* Ti_2 on β-Si3N4(10-10) (4.5 NH2 nm⁻² and 4.5 NH nm⁻²), lowest-energy structure found, unreacted with the surface: rev-vdW-DF2 (remark: the same calculation in r2SCAN+rVV10 missed its lab check; may include a change of the surface itself; rests on an intact structure that is metastable against reacting with the surface; the flat form isn't level) cluster binding energy per atom vs. separated adatoms on the surface (positive = bound) 0.86 eV, reaction energy for cluster(N) → cluster(N−1) + isolated adatom, all adsorbed 1.73 eV
* SiH3SiHSiH3 adsorbed on Ru/Si-terminated CsCl-type RuSi(110) precovered with 6.2 CO per nm², A = 0.97 nm²: rev-vdW-DF2 (remark: this method missed its lab check on clean surfaces; an adsorbed state may be short-lived; a bond is so stretched that an adsorbate may be little more than its pieces) adsorption energy difference from the bare surface (positive if weaker) 2.16 eV
* the reaction RuCl4* → RuCl3* + Cl* on Al-terminated RuAl(100) precovered with 16.7 H per nm², 1.07 nm² cell: RPBE//rev-vdW-DF2 (remark: the layer rearranges into a higher form than its reference, and a lower one may exist; it may split as it lands) energy barrier for the surface reaction from the adsorbed initial state 0.68 eV
* MoF5 + CH3OH → Mo(CH3O)F4 + HF (gas-phase protonolysis): ωB97X-D3(BJ) molar reaction entropy Δ_rS at T = 298 K and p = 1 bar -21.4 J/(mol K), zero-point energy difference (products minus reactants) -4.6 kJ/mol
* Si-I, beryllium at an interstitial site, charge +1, spin 1/2, about D3d symmetry, nucleus: Si with 4 Si at 2.35 to 2.36 Å, 5.92 Å from the atom with the most spin, mean of 2 alike: DD-PBE0 on HSE06 geometries (remark: rough, as it's sensitive to the k-mesh; the isotropic part lacks core polarization) ²⁹Si isotropic hyperfine coupling constant -5.46 MHz, anisotropic HF interaction constant b for ²⁹Si (defined by A∥ = a + 2b) -0.62 MHz
* CO adsorbed on bare amorphous Al2O3, coverage 0.90 per nm², intact: r2SCAN+rVV10 (remark: one small patch, and a learned potential made the glass) surface deformation energy 0.12 eV, deformation energy of the adsorbate 0.00 eV, interaction term of the adsorption energy, with adsorbate and surface in their deformed geometries -0.78 eV, nonlocal dispersion contribution to the adsorption energy -0.08 eV, change in vibrational zero-point energy (ZPE) due to adsorption 0.06 eV, highest harmonic vibrational frequency of the adsorbate 2227 cm-1
* fluorinated m-HfO2(-111), F areal density 18.3 × 10¹⁴ cm⁻², ligand transfer F* + CF3COOH → CF3COO* + HF, which hands CF3COO to a top Hf atom (originally bonded to 5 F and 3 O), cell area 1.31 nm²: r2SCAN+rVV10 (remark: the ligand ends on another atom; the starting site has a lower form; the surface is metastable, as it has a lower form) O-Hf separation in the product between the intended bonding partners 4.13 Å
* Si-Si bond breaking in SiH(OH)-Si by HF/H3O⁺ in water, edge site, ten-atom Si cage with H termination, (100)-face cluster model, microsolvated by 3 additional H2O, c(preassociated etchant) = 1 mol/L, associative path: ωB97M-V/C-PCM//B3LYP-D4 (remark: this method missed its lab check) Δ‡G at 25 °C (greatest increase from the reactants or any preceding local minimum) 119.3 kJ/mol, common logarithm of the transition-state theory (TST) rate per bond per second with 1 molar pre-associated etchant at 25 °C -8.1
* CoSi2 (space group Fm-3m), substitutional palladium impurity at the cobalt site, chemical-potential range limited by precipitation of the pure elements or by vacancies forming spontaneously, without other compounds as competing phases: PBEsol on r2SCAN geometries (remark: not checked against measurements) solution energy of Pd under Co-rich conditions, relative to bulk Pd 0.70 eV, solution energy of Pd under Si-rich conditions, relative to bulk Pd -1.04 eV
* α-quartz O2Si, magnesium-lithium pair (Mg_Si–Li_i), charge 0, spin 1/2, about C1 symmetry, nucleus: Si with 4 O at 1.60 to 1.63 Å, 3.73 Å from the atom with the most spin: r2SCAN on HSE06 geometries (remark: the isotropic part lacks core polarization) ²⁹Si isotropic hyperfine coupling constant 3.54 MHz, anisotropic HF interaction constant b for ²⁹Si (defined by A∥ = a + 2b) -0.33 MHz
* indium zinc oxide (amorphous, 1 In per 1 Zn), O atom (bonded to 4 Zn at 1.91 to 2.09 Å), pristine structure from quench run 7: r2SCAN with semicore states (remark: such values missed their lab check; a learned potential made the glass; the sign means little, as η is near 1) electric quadrupole coupling constant C_Q of the O-17 nucleus -2.13 MHz
* amorphous InGaZnO4 surface with 6.9 OH groups per nm², band of the O-H stretch of hydrogen-bonded OH bonded to In and Zn (one mode per cell) at the reacting site before the step O-H* + O-SiH2(NHtBu)* → (O)2SiH2* + tBuNH2 (earlier: SiH2(NHtBu)2 binds at O-H and loses NHtBu as tBuNH2), simulation cell of 1.2 nm²: r2SCAN+rVV10 (remark: such values missed their lab check in r2SCAN+rVV10; one small patch, and a learned potential made the glass; rough for a hydrogen-bonded group) ν_anh (Morse estimate) 3449 cm-1